First-principles data

r²SCAN+rVV10 on rescaled r²SCAN geometries gives the V_Ni–I complex in AlNi (Pm-3m, cubic) (remark: not checked against measurements; the lowest interstitial has a host atom off its site, which may take a high barrier to reach; the small cell strains the interstitial, raising its energy) a log10 of the vacancies per host atom needed to trap half of the I (100 °C) of -57.1, a log10 of the vacancies per host atom needed to trap half of the I (400 °C) of -30.9 and a log10 of the vacancies per host atom needed to trap half of the I (800 °C) of -18.8.